| formula | space group | system | functional | remark | trap level E_t − E_v (+/0) [eV] | trap depth E_c − E_t (+/0) [eV] |
|---|---|---|---|---|---|---|
| GaAl₃O₆ | R-3 | point defect F(O), at (0.0, 0.31, 0.13), Wyckoff 18f | r2SCAN with HSE06 band edges | further charges may be stable | 5.85 | 1.03 |